## SrBiO2Br in P21/m, (010) surface, 8.5 Å film
DFT-LDA results
remark: doubtful: it includes the strain energy of another functional's geometry
surface energy: 0.6 J/m2

## NbMoN(101) surface in P4/nmm, #129, 11.4 Å film
optB88-vdW results
remark: doubtful: it includes the strain energy of another functional's geometry
surface energy: 3.4 J/m2

## TiNiAs(001) surface in Pnma, #62, 10.6 Å film
r2SCAN meta-GGA results
surface energy: 2.0 J/m2

## SrCaCr2O8 in I-4m2, (100) surface, 11.1 Å film
r2SCAN meta-GGA results
surface energy: 0.3 J/m2

## Ta3Mo4(0001) surface in R-3m, #166, 13.0 Å film
PET-MAD-S 1.6 (machine-learned potential) results
surface energy: 3.6 J/m2

## Zr4GaSnC2(11-20) surface in P-6m2, #187, 8.3 Å film
DFT-LDA results
remark: doubtful: it includes the strain energy of another functional's geometry
surface energy: 2.2 J/m2

## RuNbO4 in P-421m, (100) surface, 4.8 Å film
DFT (PBEsol) results
surface energy: 1.5 J/m2

## Ti3Nb3Ge2Si(10-10) surface in P-62m, #189, 17.7 Å film
DFT-LDA results
remark: doubtful: it includes the strain energy of another functional's geometry
surface energy: 2.5 J/m2

## Nb5Ir4Rh(101) surface in P4/mmm, #123, 5.6 Å film
r2SCAN meta-GGA results
surface energy: 2.8 J/m2

## Cu8Al3(100) surface in C2/m, #12, 8.0 Å film
EAM (force field) results
surface energy: 1.6 J/m2

## AuCu4(010) surface in Immm, #71, 5.3 Å film
EAM (force field) results
surface energy: 1.5 J/m2
experimental value: Cu0.8Au0.2 (alloy): mean surface energy = 1.16 J/m² (1123 K)

## SrFeN2 in P21/c, (110) surface, 8.8 Å film
r2SCAN meta-GGA results
surface energy: 0.9 J/m2

## YZr5Zn6(001) surface in Immm, #71, 21.2 Å film
WC results
remark: doubtful: it includes the strain energy of another functional's geometry
surface energy: 2.1 J/m2

## Hf2Co2Au(100) surface in P4/mbm, #127, 10.4 Å film
r2SCAN+rVV10 results
remark: doubtful: it includes the strain energy of another functional's geometry
surface energy: 2.5 J/m2

## TiTa2Ge2 in P4/mbm, (100) surface, 6.7 Å film
r2SCAN meta-GGA results
surface energy: 2.6 J/m2

## CaMgSb2(100) surface in Pmmn, #59, 10.9 Å film
r2SCAN meta-GGA results
surface energy: 0.8 J/m2

## VWSn(110) surface in I4/mmm, #139, 8.9 Å film
PET-OMat-S (machine-learned potential) results
surface energy: 1.7 J/m2

## Pd(0001) surface in R-3m, #166, 6.8 Å film
EAM (force field) results
surface energy: 1.2 J/m2
experimental value: Pd (fcc, Fm-3m): mean surface energy = 2.1 J/m²

## Ta5Sb4(001) surface in I4/m, #87, 5.3 Å film
HSE06 hybrid DFT results
remark: doubtful: it includes the strain energy of another functional's geometry
surface energy: 1.6 J/m2

## KTaN2(110) surface in I-42d, #122, 4.1 Å film
HSE06 hybrid DFT results
surface energy: 1.7 J/m2

## Zr2RhNi6(001) surface in C2/m, #12, 12.0 Å film
BEEF-vdW results
remark: doubtful: it includes the strain energy of another functional's geometry
surface energy: 2.2 J/m2

## Ti2MoGe6(001) surface in C222, #21, 13.4 Å film
HSE12 results
remark: doubtful: it includes the strain energy of another functional's geometry
surface energy: 1.8 J/m2

## Sc2Zr3Ni2(001) surface in C2/m, #12, 15.0 Å film
r2SCAN meta-GGA results
surface energy: 1.8 J/m2

## CaMnRuGe2(100) surface in I-4m2, #119, 8.0 Å film
DFT (PBEsol) results
surface energy: 1.6 J/m2